Q: What does PET-MAD-S 1.6 (machine-learned potential) give for ordered TaZrGe0.5Si0.5 [P4mm]?
A: The bulk elastic modulus is 149 GPa.

Q: What does PET-OMat-S (machine-learned potential) give for GaBiTe2 [R-3m]?
A: The cell volume per atom is 32 Å³/atom.

Q: What does r2SCAN give for ordered SrZn1.5Cd0.5GeSi [C2]?
A: The cell volume per atom is 21 Å³/atom.

Q: What does DD-RSH-CAM give for RbAlGeBr6 [P312]?
A: The computed bandgap energy is 5.2 eV.

Q: What does BLYP give for NaAgCaSnS4 [I-4]?
A: The formation energy from the elements is -1.0 eV/atom.

Q: What does PBEsol give for BaSrCuGa [R3m]?
A: The cell volume per atom is 34 Å³/atom.

Q: What does HSE06 give for Sn2PbSi [P3m1] (3 GPa)?
A: The min. optical phonon freq. at Γ (imag. as negative) is 20.22 1/cm.

Q: What does HSE06 give for CaAuC2 [Amm2]?
A: The cell volume per atom is 15 Å³/atom.

Task: estimate the PET-MAD-S 1.6 (machine-learned potential) result for Zr3C2 [P-3m1] (biaxially strained by -1.5% in the (11-20) plane).
Answer: min. optical phonon freq. at Γ (imag. as negative) 121.6 1/cm

Q: What does rVV10 give for NbWSe2Te2 [P3m1]?
A: The cell volume per atom is 25 Å³/atom.

Q: What does r2SCAN give for ordered Hf0.5Ti1.5SiC3 [P3m1] (biaxially strained by -0.75% in the (0001) plane) (remark: doubtful)?
A: The static k value is 22.

Q: What does r2SCAN give for Ga2AlPTe3 [Cm]?
A: The cell volume per atom is 28 Å³/atom.

Q: What does HSE06 give for AgCd2AlTe4 [I-42m] (1.5 GPa)?
A: The lattice parameter a is 6.407 Å, the crystal density is 5.648 g/cm^3, the nearest-neighbor distance averaged over all atoms is 2.680 Å and the ⟨d⟩ from the Cd site to its 4 NNs is 2.805 Å.

Task: estimate the HSE06 result for AlSnSeS [Ima2].
Answer: cell volume per atom 25 Å³/atom

Task: estimate the r2SCAN result for AlGa2N3 [Imm2].
Answer: polycrystalline transverse sound velocity 4.767 km/s and elastic-constant Debye temperature T_D 707.3 K

Q: What does MACE-MPA-0 (machine-learned potential) give for Ag3AlGa2O6 [C2/m]?
A: The bulk elastic modulus is 144 GPa.

Q: What does optPBE-vdW give for BaN6 [Fddd]?
A: The computed minimum direct energy gap is 3.785 eV.

Q: What does OFR2 give for NaZrS2 [R-3m]?
A: The cell volume per atom is 19 Å³/atom.

Q: What does HISS+SOC give for Ca3Sb2S4Te2 [R-3m]?
A: The computed bandgap energy is 1.4 eV.

Q: What does r2SCAN+D3(BJ) give for LuGaTe3 [Cmc21]?
A: The min. optical phonon freq. at Γ (imag. as negative) is 26.78 1/cm.

Q: What does LDA give for Cd4HgSTe4 [R3m]?
A: The computed bandgap energy is 0.0 eV.

Q: What does r2SCAN give for CdPb3S3Se [R3m]?
A: The formation energy from the elements is -0.5 eV/atom.

Experimentally, unstrained Cu (Fm-3m) has a band gap of 0 eV (a metal, no gap).
Task: estimate the HSE06 result for Cu (sheared by +1.8% between the [001] and [110] axes).
Answer: computed bandgap energy 0.0 eV

Task: estimate the HSEsol result for ordered V2Te0.5Se0.5 [Imma] (remark: doubtful: it includes the strain energy of another functional's geometry).
Answer: energy relative to the composition-weighted average of V2Se and V2Te in their P4/nmm forms -0.301 meV per atom

Task: estimate the PBEsol+D3 result for CuAgSi2N2O2 [Pm].
Answer: effective mass of electrons 0.36 m_0

Task: estimate the PET-MAD-S 1.6+D3(BJ) (machine-learned potential) result for ZnMoN2 [P63/mmc] (remark: without LO-TO splitting).
Answer: top zone-centre optical mode 753 1/cm

Task: estimate the LDA (VWN) result for ordered Ta0.5Nb1.5Se [P4mm] (ε_biax = +3% in the (001) plane, all other strains zero).
Answer: density of states within about 0.2 eV of the Fermi energy 0.589 states/eV per atom

Task: estimate the PBEsol result for ordered Cd0.75Hg0.25O [Pm-3m].
Answer: density of states within about 0.2 eV of the Fermi energy 0.119 states/eV per atom

Q: What does r2SCAN give for ZnCu2Cl4 [I-42m] (at 16 GPa) (remark: without LO-TO splitting)?
A: The top zone-centre optical mode is 365 1/cm.

Q: What does B3PW91 give for ordered Zn0.125Hg0.875S0.125Se0.875 [P3m1]?
A: The computed minimum direct energy gap is 0.378 eV.

Task: estimate the PET-OMat-S (machine-learned potential) result for ordered Sr2.5Ca0.5Ag2Li [C2/m].
Answer: G_H 8.69 GPa, aggregate Young's modulus Y (VRH) 23.15 GPa, VRH Poisson's ratio 0.332, polycrystalline longitudinal sound velocity 2.909 km/s, polycrystalline transverse sound velocity 1.460 km/s and elastic-constant Debye temperature T_D 154.6 K

Task: estimate the PET-MAD-S 1.6 (machine-learned potential) result for RaSrPd2O6 [P3m1].
Answer: bulk elastic modulus 74 GPa